Within DFT-LDA, KInC2O6 (R-3) is found to have a formation energy per atom of -1.83 eV atom⁻¹.

NaCuGaBO4 (I-4) was studied in r²SCAN+D4, where its formation energy per atom equals -1.86 eV atom⁻¹.

YRuAl (P-6m2) was studied in HSE06 hybrid DFT (remark: doubtful: it includes the strain energy of another functional's geometry), where its formation energy per atom equals -0.52 eV atom⁻¹.

Within r2SCAN meta-GGA, SnGe4SSe4 (R3m) (remark: doubtful: it relaxed to a cell whose proportions differ from the given one's by over 8%) is found to have a formation energy per atom of -0.22 eV atom⁻¹.

Within r²SCAN-L, Ta2MoCN2 (Ama2) is found to have a formation energy per atom of -0.77 eV atom⁻¹.

CaZnSn (P63/mmc) was studied in HSE06 hybrid DFT, where its formation energy per atom equals -0.52 eV atom⁻¹.

Within r²SCAN+D3(BJ)-ATM, CsRbLiSb (P21/m) is found to have a formation energy per atom of -0.62 eV atom⁻¹.

Within r2SCAN meta-GGA, MoPb2 (I4/mcm) is found to have a formation energy per atom of 0.36 eV atom⁻¹.